Calculated properties

- orthorhombic Ba3Fe2O6 (space group Cmce): r2SCAN+U formation energy -2.39 eV atom⁻¹
- orthorhombic Hg2CdTeSe2(310) slab (space group Cmc21): r2SCAN+rVV10 γ_surf 0.29 J/m^2